Simulation summary

When V3BO (space group Cmcm) is calculated with r²SCAN, the bulk elastic modulus is 261 GPa.
We ran r2SCAN+U on Mn₂OF₂ (space group C2/c) and found that its enthalpy of formation is -2.50 eV per atom.
We ran r2SCAN+rVV10 on ZrTiWS₇ (space group Pm) and found that its magnetic moment is 0.00 μB/atom.
When Ti₉Sn₂Si₂C₆ (space group R3̄m) is calculated with r²SCAN, the mass density is 5.17 g/cm^3, the E_hull (compound itself excluded from the hull) is 55 meV atom⁻¹, the atomization energy per atom is 6.27 eV per atom and the Fermi-level density of states is 0.41 per eV per atom.
When Tl₆Si₂O₇ (space group P3̄) is calculated with HSE, the calculated E_gap is 2.18 eV.
We ran r²SCAN on LaAg₅In₂ (space group C2/m) and found that its volume is 21.3 Å³ per atom.
We ran r²SCAN on NiSi₅ (space group P3̄m1) and found that its enthalpy of formation is -0.13 eV per atom.
We ran r²SCAN on CsFeMoO5 (space group P31) and found that its magnetic moment is 0.00 μB/atom.